Calculated properties

Cl₈InTi₂ (space group C2/m) / r2SCAN+U+rVV10 shifted to the HSE06 gap / refractive index at long wavelengths: 3.57 / efficiency of an ideal solar cell 0.5 μm thick by direct absorption: 0.9 %